Calculated properties

crystal	space group	system	theory	remark	result
O GB diffusion in fcc Ir (along the Σ3(111)[1-10] STGB)	-	-	GGA-PBEsol	the same calculation in r2SCAN missed its lab check	relative stability of substitutional O (energy above the lowest-energy O state there) 0.00 eV; energy of interstitial O above the most favourable O configuration there 0.34 eV
a regular O atom (as a self-trapping site) near the interface of amorphous HfO2 on amorphous SiO2	-	4.6 Å into the amorphous HfO2 from interface 2, at a site bonded to 2 Hf	HSE	one site in one model	total spin magnetisation in charge state 0 0.00 μ_B
bare α-quartz SiO2(0001), closed by siloxane bridges	-	reaction GaMe3 → GaMe2* + Me* (dissociative adsorption), 1.44 nm² cell	rev-vdW-DF2//r²SCAN+rVV10	r2SCAN+rVV10 missed its lab check on barriers; another bond may react more easily; may be largely strain	energy barrier in the reverse direction 0.23 eV
(Mg, Hf)-codoped wurtzite AlN (25% and 25% of cation sites, respectively) with consecutive basal planes filled in turn by the dopants	-	unstrained Al24Mg12Hf12N48 supercell	r²SCAN	the same calculation in r2SCAN+rVV10 missed its lab check	ion-clamped dielectric constant perpendicular to c 5.05; high-frequency relative permittivity ε∞ along c 5.09
bare Rh(111)	-	C atom (bonded to 3 H and C; one of 2 alike) of intact adsorbed HNEt2, coverage 1.01 per nm²	PBEsol ΔSCF on r²SCAN+rVV10 geometries	not checked against measurements	core-level C 1s binding-energy shift (relative to C bonded to 3 H and C in gaseous HNEt2, after adding the adsorbate-free surface's work function) -0.74 eV
attack of HF2⁻, accompanied by NH4⁺, that cleaves the Si–Ge bond of Si(GeH3)3-GeH3 (a molecular model of SiGe) in water	-	3 extra explicit H2O, [preassociated etchant] = 1 M, direct route, no adduct	PBE0-D3(BJ)/SMD//B3LYP-D4	this method missed its lab check	Gibbs free energy of the reactant complex relative to the separated reactants at 25 °C 24.2 kJ mol⁻¹; ΔG_TS1 vs. isolated reactants (Si-F forms, Si-Ge breaks, H transfer, 25 °C) 120.7 kJ mol⁻¹; Gibbs free energy of the intermediate (bond cleaved, new group on the central atom) relative to the separated reactants at 25 °C 106.2 kJ mol⁻¹; ΔG of TS2 vs. separated reactants (H transfer, 25 °C) 111.5 kJ mol⁻¹; product-complex free energy at 25 °C, referenced to the free reactants 22.9 kJ mol⁻¹
In/1T-SnS2 monolayer (single adatom)	-	-	transition-state theory on rev-vdW-DF2 with r²SCAN+rVV10's prefactor	the same calculation in r2SCAN+rVV10 missed its lab check on barriers; only a scale, as the barrier is under 3 kT	hopping rate per path in the easiest direction at 250 °C 8.4e+10 s⁻¹; hopping rate per path in the easiest direction at 400 °C 1.5e+11 s⁻¹
aqueous [Bi(C3H4N2)2(H2O)6]³⁺	-	dodecahedral, singlet, ligand bound by 2 ring N, protonated at ring N ×2; ligand, in any protonation state: imidazole	ωB97M-V/SMD//B3LYP-D4 with no outer waters	-	Bi–ligand Wiberg bond order (ring N donor) 0.45; lowest Bi–O(H2O) WBI 0.14; maximum Bi–OH₂ Wiberg bond index 0.23
Cu2Al3	P-3m1	free-standing 0.43 nm thick (10-10) film, 4 atomic layers, both faces Al-terminated, 300 K, current along [0001]	RPBE on rescaled r²SCAN geometries	not checked against measurements	G_ball/W (ΔEF = -0.2 eV) 3.94 G₀/nm; G_ball/W (ΔEF = -0.1 eV) 4.43 G₀/nm; G_ball/W (ΔEF = +0.1 eV) 4.28 G₀/nm; G_ball/W (ΔEF = +0.2 eV) 4.11 G₀/nm
the aqueous cleavage of the Sc-N bond of ScF2(H2O)-NHSc(OH)2(H2O) (a cluster model of ScN) by HF	-	3 further explicit waters, etchant at 1 mol/L, a path on which the metal first binds the new group	LC-ωPBE-D3(BJ)/SMD//B3LYP-D4	this method missed its lab check; includes the metal's uptake of water; the metal may hold too few waters; forms with a further bridge, which can be much lower, were left out	Gibbs free energy of the reactant complex relative to the separated reactants at 25 °C -89.7 kJ mol⁻¹; Gibbs energy of activation Δ‡G for TS1 measured from the isolated reactants (formation of the Sc-F bond, 25 °C) -70.1 kJ mol⁻¹; relative free energy of the pre-cleavage intermediate carrying a new non-aqua ligand on the metal (25 °C, sum of isolated reactants set to zero) -122.0 kJ mol⁻¹; relative Gibbs energy of TS2 (Sc-N cleavage and H transfer, 25 °C, separated reactants = 0) -72.0 kJ mol⁻¹; product-complex free energy at 25 °C, referenced to the free reactants -180.1 kJ mol⁻¹
P42/nmc tetragonal Hf0.75Zr0.25O2, Gd on 12.5% of cation sites, compensating O vacancies on 3.12% of O sites	-	zero external stress, random alloy modelled by one Hf21Zr7Gd4O62 SQS	r²SCAN+rVV10	this method missed its lab check; the cell is held, and may deform if free; linear only in small fields; nearer to cubic than to tetragonal	mean strain-clamped static permittivity, electronic plus ionic 33.9; lowest principal static κ at fixed strain 29.6; ε2^S (static, ε1^S ≤ ε2^S ≤ ε3^S, principal values) 32.0; largest principal static dielectric constant at fixed strain 40.1
Ti-O bond breaking by acid hydrolysis (H3O⁺, aqueous) in the Ti(OH)3-OTi(OH)3 cluster model of TiO2	-	no added explicit waters, c(etchant) = 1 mol dm⁻³, via hydrolysis	PBE0-D3(BJ)/SMD//B3LYP-D4	this method missed its lab check; includes the metal's uptake of water; the metal may hold too few waters; with so few waters the separated reactants lie too high, so the etchant seems too reactive; forms with a further bridge, which can be much lower, were left out	Gibbs free energy of the reactant complex relative to the separated reactants at 25 °C -49.3 kJ mol⁻¹; Gibbs energy of the transition state relative to the separated reactants (Ti-O breaking and H transfer, 25 °C) 0.8 kJ mol⁻¹; product-complex free energy at 25 °C, referenced to the free reactants -13.7 kJ mol⁻¹
gas-phase dissociative ionization e⁻ + B(CH2tBu)Cl2 → BCl2 + CH2tBu⁺ (rearranged) + 2 e⁻	-	-	CCSD(T)//ωB97X-D3(BJ)	not checked against measurements	0 K thermochemical threshold energy 11.01 eV
3C-SiC	No. 216	Be_Si, 3C polytype, charge -1, spin 1/2, about C3v symmetry, nucleus: C with 3 Si at 1.86 Å, with the most spin	HSE	-	¹³C Fermi contact term a 76.4 MHz; dipolar ¹³C hyperfine coupling constant T (A∥ = a_iso + 2T) 53.2 MHz; atomic spin population (Voronoi partitioning) 0.586 electrons; local s-channel spin population (PAW-sphere projection) 0.021 electrons; Np↑ − Np↓ in the atom's PAW sphere 0.301 electrons
sixfold-coordinated site on ScF3(100)	-	reaction Sc* + 3 F* + PMe3(g) → Sc vacancy + ScF3(PMe3)(g) at a top Sc atom (originally bonded to 6 F), periodic surface cell, 1.62 nm² in area	rev-vdW-DF2//r²SCAN+rVV10	not checked against measurements; includes a rearrangement of the surface; the vacancy's form may be peculiar to r2SCAN+rVV10	ΔE_overall per atom removed 3.06 eV
amorphous InGaZnO4 with a surface OH density of 6.9 nm⁻²	-	band of the umbrella of CH3 bonded to N (mixed with the antisymmetric deformation of CH3 bonded to Si; 2 modes per cell) at the reacting site before the step O-H* + O-SiMe2(NMe2)* → (O)2SiMe2* + HNMe2 (earlier: SiMe2(NMe2)2 binds at O-H and loses NMe2 as HNMe2), computational cell 1.2 nm² in area	r²SCAN+rVV10	not checked against measurements; one small patch, and a learned potential made the glass	absolute IR intensity A per cell (E-field perpendicular to the surface) 1.1 km/mol